Computed values

| compound | system | method | remark | mean jump distance along the easiest infinite diffusion path [Å] |
|---|---|---|---|---|
| additional He atom in a-MoN | mean value for the set of cells | r2SCAN on a learned potential's geometries | an unconverged hop may be higher; the chain of hops may not join up in DFT; a lower path may have been missed; a learned potential made the glass | 2.0 |
| additional F atom in a-Ta75Si25 | mean value for the set of cells | r2SCAN on a learned potential's geometries | a learned potential made the glass | 1.4 |
| additional H atom in a-Ta75Si25 | mean value for the set of cells | r2SCAN on a learned potential's geometries | a learned potential made the glass | 1.2 |